Simulation summary

## cubic gallium(III) arsenide, Hf at the Ga position, net charge +1 e
DFT (r2SCAN) results
distance of the hafnium atom from its nominal lattice position: 0.00 Å

## O-terminated TiN(111) (1 ML of O on the sites of the next N layer, with H on one third of the O atoms), O atom (bonded to H and C; accepting an H bond from O, donating an H bond to O) of intact adsorbed hexafluoroacetylacetone (enol), adsorbed at an areal density of 1.08/nm²
RPBE ΔSCF on r2SCAN+rVV10 geometries results
remark: not checked against measurements; an idealized termination; a bond of the surface opens
core-level O 1s binding-energy shift (relative to O bonded to H and C in gaseous Hhfac, after adding the adsorbate-free surface's work function): -3.38 eV